| Formula | Space group | Method | Volume [Å³/atom] |
|---|---|---|---|
| silicon sesquitelluride (Si₂Te₃) | C2/m, No. 12 | DFT-r2SCAN | 37.0 |